Formula; System; Functional; Remark; Rh 3d5/2 binding energy (referenced to the Fermi level, calibrated to one measured line) [eV]; Rh 3d5/2 relative binding energy (substrate line set to zero) [eV]
bare Rh(111); "surface Rh atom (bonded to 9 Rh, and to Cl and Si of the adsorbate; 0.1 Å above the adsorbate-free surface's top heavy atom) beside reacted SiH2Cl2 (split into Cl2Si (on Rh) and 2 × H (on Rh)), coverage 1.01 per nm²"; PBEsol ΔSCF on r2SCAN+rVV10 geometries; "its lab check passed, but had no case like this; other products may be lower"; 306.94; -0.28